We ran PET-OMat-S (machine-learned potential) on NbSiCSn (space group Pmm2) (remark: without LO-TO splitting) and found that its top zone-centre optical mode is 799 cm^-1.